We ran r2SCAN on AuNiLa2N [P4/mmm, no. 123] and found that its C11 is 150 GPa, its C12 is 62.3 GPa, its C13 is 77.9 GPa, its C33 is 195 GPa, its C44 is 29.1 GPa and its C66 is 27.0 GPa. When C4H4CuIN2S [P-1, no. 2] is calculated with r2SCAN+rVV10, the C24 is 1.6 GPa, the C25 is -0.9 GPa, the C26 is -10.3 GPa, the C34 is 1.9 GPa, the C35 is 3.4 GPa and the C36 is -2.6 GPa. We ran r2SCAN on NbSr2N3 [C2/c, no. 15] and found that its C46 is -5.5 GPa. We ran r2SCAN on Ti2CoPt [P2/m] and found that its C44 is 67.3 GPa, its C55 is 66.1 GPa, its C66 is 51.6 GPa, its C15 is -5.2 GPa, its C25 is -3.4 GPa and its C35 is -6.7 GPa. We ran r2SCAN+U on NbVO4 [P21/c] and found that its C44 is 80.7 GPa, its C55 is 64.9 GPa, its C66 is 98.1 GPa, its C15 is 6.4 GPa, its C25 is 10.6 GPa and its C35 is -8.6 GPa. When Mn2DyO5 [Pbam, no. 55] is calculated with r2SCAN+U, the C44 is 102 GPa, the C55 is 87.9 GPa and the C66 is 82.3 GPa. We ran r2SCAN on CoFe4Si [P4/mmm, no. 123] and found that its C11 is 271 GPa, its C12 is 155 GPa, its C13 is 150 GPa, its C33 is 326 GPa, its C44 is 127 GPa and its C66 is 151 GPa. We ran r2SCAN on Al10Ir2Sr [Cmcm, no. 63] and found that its C11 is 233 GPa, its C12 is 64.7 GPa, its C13 is 60.4 GPa, its C22 is 246 GPa, its C23 is 58.7 GPa and its C33 is 226 GPa. When HoCrO4 [I41/a] is calculated with r2SCAN+U, the C11 is 274 GPa, the C12 is 144 GPa, the C13 is 106 GPa, the C33 is 234 GPa, the C44 is 63.2 GPa and the C66 is 74.6 GPa. We ran r2SCAN on InPtCa2O6 [P21/c, no. 14] and found that its C11 is 224 GPa, its C12 is 136 GPa, its C13 is 105 GPa, its C22 is 262 GPa, its C23 is 114 GPa and its C33 is 250 GPa. We ran r2SCAN on PtPd3Ba4 [Pmm2, no. 25] and found that its C11 is 58.1 GPa, its C12 is 26.7 GPa, its C13 is 26.1 GPa, its C22 is 54.8 GPa, its C23 is 30.8 GPa and its C33 is 49.0 GPa. When YLa2CaSb4 [P2/m, no. 10] is calculated with r2SCAN+rVV10, the C44 is 41.8 GPa, the C55 is 38.7 GPa, the C66 is 24.2 GPa, the C15 is -19.3 GPa, the C25 is 19.4 GPa and the C35 is -2.0 GPa. We ran r2SCAN on In3AgMg12 [P4/mmm, no. 123] and found that its C11 is 71.8 GPa, its C12 is 32.0 GPa, its C13 is 35.2 GPa, its C33 is 67.5 GPa, its C44 is 27.4 GPa and its C66 is 27.4 GPa. We ran r2SCAN on Zr3C2 [Fddd, no. 70] and found that its C44 is 119 GPa, its C55 is 96.1 GPa and its C66 is 120 GPa. We ran r2SCAN on Y5P4Se [Immm, no. 71] and found that its C11 is 170 GPa, its C12 is 29.5 GPa, its C13 is 68.6 GPa, its C22 is 214 GPa, its C23 is 29.4 GPa and its C33 is 167 GPa. When Ag2Te2Se [P-1] is calculated with r2SCAN+rVV10, the C11 is 39.2 GPa, the C12 is 28.3 GPa, the C13 is 21.6 GPa, the C22 is 75.4 GPa, the C23 is 37.2 GPa and the C33 is 48.6 GPa. When GaFeMgO4 [Imma, no. 74] is calculated with r2SCAN+U, the C11 is 304 GPa, the C12 is 84.8 GPa, the C13 is 146 GPa, the C22 is 308 GPa, the C23 is 147 GPa and the C33 is 246 GPa. When Ir5V4Mg [P4/mmm, no. 123] is calculated with r2SCAN, the C11 is 477 GPa, the C12 is 77.1 GPa, the C13 is 165 GPa, the C33 is 333 GPa, the C44 is 136 GPa and the C66 is 79.7 GPa. We ran r2SCAN on δ-ZrH2 [Fm-3m] (remark: elastically unstable) and found that its C11 is 101 GPa, its C12 is 159 GPa and its C44 is -35.2 GPa. We ran r2SCAN on AuAgMgCa [F-43m, no. 216] and found that its C11 is 81.1 GPa, its C12 is 50.1 GPa and its C44 is 13.3 GPa. When C22H16CoN14S2 [P-1, no. 2] is calculated with r2SCAN+rVV10, the C11 is 17.6 GPa, the C12 is 12.2 GPa, the C13 is 13.2 GPa, the C22 is 34.3 GPa, the C23 is 25.0 GPa and the C33 is 59.9 GPa. When ZnSr2Si3 [Fmmm, no. 69] is calculated with r2SCAN, the C11 is 154 GPa, the C12 is 23.5 GPa, the C13 is 40.7 GPa, the C22 is 94.6 GPa, the C23 is 25.4 GPa and the C33 is 154 GPa. When Sr2BiTaO6 [C2/m] is calculated with r2SCAN, the C46 is -14.1 GPa. We ran r2SCAN+rVV10 on VTeSe4 [P-1, no. 2] and found that its C11 is 90.5 GPa, its C12 is 16.4 GPa, its C13 is 8.5 GPa, its C22 is 33.3 GPa, its C23 is 18.1 GPa and its C33 is 32.0 GPa. When EuC2 [C2/c] is calculated with r2SCAN, the C11 is 95.5 GPa, the C12 is 27.9 GPa, the C13 is 23.4 GPa, the C22 is 88.0 GPa, the C23 is 53.8 GPa and the C33 is 80.4 GPa. We ran r2SCAN on Li2BaSi [Pmmn] and found that its C11 is 68.5 GPa, its C12 is 14.2 GPa, its C13 is 5.1 GPa, its C22 is 50.1 GPa, its C23 is 30.0 GPa and its C33 is 41.3 GPa. We ran r2SCAN on TmMoO4Br [P-1] and found that its C24 is 4.5 GPa, its C25 is -2.8 GPa, its C26 is 2.3 GPa, its C34 is 3.7 GPa, its C35 is 3.5 GPa and its C36 is 1.4 GPa. When Pt2RhMg3Y3 [P-62m, no. 189] is calculated with r2SCAN, the C11 is 122 GPa, the C12 is 69.6 GPa, the C13 is 75.3 GPa, the C33 is 119 GPa and the C44 is 37.6 GPa. When OsNdO4 [Pna21, no. 33] is calculated with r2SCAN, the C44 is 95.7 GPa, the C55 is 79.0 GPa and the C66 is 52.5 GPa. When Pd3AgB [Pm-3m] is calculated with r2SCAN, the C11 is 292 GPa, the C12 is 97.4 GPa and the C44 is 39.4 GPa. When WTa [P21/m, no. 11] is calculated with r2SCAN, the C44 is 79.1 GPa, the C55 is 95.3 GPa, the C66 is 84.2 GPa, the C15 is -4.5 GPa, the C25 is 12.9 GPa and the C35 is 2.2 GPa. When CoFeHf4P2 [Pm, no. 6] is calculated with r2SCAN, the C44 is 122 GPa, the C55 is 88.9 GPa, the C66 is 115 GPa, the C15 is -10.3 GPa, the C25 is 6.3 GPa and the C35 is -12.3 GPa.